Simulation summary

| Crystal | Space group | Case | Functional | Remark | A_iso(¹³C) [MHz] | Dipolar ¹³C hyperfine coupling constant T (A∥ = a_iso + 2T) [MHz] | Spin-up minus spin-down electron count in the atom's Voronoi cell [electrons] |
|---|---|---|---|---|---|---|---|
| 4H-SiC | P6₃mc, #186 | substitutional Pd on the Si site (Pd_Si), 4H polytype, charge 0, spin 1, on the hexagonal site of Si, about Cs symmetry, nucleus: C with 4 Si at 1.88 to 1.89 Å, 4.75 Å from the atom with the most spin, mean of 6 alike | DD-PBE0 on HSE06 geometries | the ground state is unsure | 5.38 | 1.02 | 0.018 |